First-principles data

Crystal; Space group; Case; Functional; Remark; Result
InY2; P63/mmc, #194; +1.2% uniaxial strain along [1-100]; mBEEF; -; density of states within about 0.2 eV of the Fermi level 1.296 states/eV per atom
Bi2BaO4; C2/m, #12; -; r2SCAN+D3(BJ); -; "lattice constant a 19.66 Å; lattice constant b 4.429 Å; lattice constant c 6.151 Å; density 7.686 g/cm³; mean distance to the nearest neighbour 2.147 Å; β of the conventional cell 92.04 °"
ZnCu2SiS2Se2; C2, #5; -; DFT (r2SCAN); -; volume 19.4 Å³/atom
Pb2Mg2SeTe3; P-4m2, #115; -; DFT (LDA); doubtful; electron effective mass 0.62 m_e
KRhSe2; R3m; +3% biaxial strain in the (0001) plane, other dimensions held; HSE12; without LO-TO splitting; highest zone-center phonon 247 cm-1
Cd5S2Se2Te; R3m, #160; -; PET-MAD-S 1.6 (machine-learned potential); -; "elastic constant C44 31.13 GPa; Poisson's ratio (Hill average) 0.314; longitudinal speed of sound in a polycrystal 3.962 km/s; transverse speed of sound in a polycrystal 2.065 km/s; elastic Debye temperature 242.8 K"
Pd2Ta3; I4/mmm, #139; -2% biaxial strain in the (001) plane; DFT (r2SCAN); -; strain normal to the (001) plane 2.926 %
BiNiPd; P-62m, #189; -; DFT (PBEsol); -; bulk modulus 93 GPa
Mg3BN3; P63/mmc, #194; +1.5% biaxial strain in the (0001) plane; rVV10; -; calculated smallest direct gap 1.137 eV
Ni5V; F-43m, #216; -; hybrid DFT (HSE06); -; volume 11.0 Å³/atom
HfTiB4; P6/mmm; -; DFT (r2SCAN); -; "density 8.110 g/cm³; mean distance to the nearest neighbour 2.002 Å; lattice constant a 3.083 Å; lattice constant c 6.706 Å; mean distance from the Ti site to its 12 nearest neighbours 2.388 Å"
Al2W2S3O5; P1, #1; -; AM05; -; volume 13.2 Å³/atom